Computed values

We ran rVV10 on lanthanum copper oxyselenide in P4/nmm, #129 and found that its formation energy from the elements is -2.08 eV/atom.